## Co₂PdPt₅ (space group I4/mmm), +2.4% uniaxial strain along [001]
EAM (force field) results
uniaxial stress (tension positive): 3.773 GPa

## Cu₂TeBr₆ (space group R3̄), -2.4% uniaxial strain along [1-100]
HSE06+D3 results
remark: doubtful: the cell may not be fully relaxed
uniaxial stress (tension positive): -0.573 GPa

## CaSn₂ (space group P3̄m1), +4.5% uniaxial strain along [11-20], other dimensions held
optPBE-vdW results
uniaxial stress (tension positive): 2.545 GPa